Computed values

otherwise H-terminated 4H-SiC(0001) with bilayer steps, reaction Br* + H* → HBr(g) (recombinative desorption) at an atom of a step's edge and a top atom bonded to it (C-Br and Si-H), cell cross-section 2.62 nm² parallel to the surface / r2SCAN+rVV10 (remark: a structure isn't fully relaxed; its electronic state is in doubt) / transition-state interatomic distance of the Br–H bond made in the reaction 2.28 angstrom / transition-state interatomic distance of the Si–H bond broken in the reaction 1.53 angstrom / transition-state interatomic distance of the C–Br bond broken in the reaction 3.20 angstrom / lower bound on the TS imaginary frequency 467 1/cm
bare InAs(110), etch step HBr(g) → Br (on 1 In) + H (on 1 As) (HBr splitting its H-Br bond, starting over In and As), 1.57 nm² cell / r2SCAN+rVV10 / bromine-hydrogen distance in the transition-state geometry, for the bond that breaks 1.73 angstrom / lower bound on the magnitude of the transition-state imaginary frequency 408 1/cm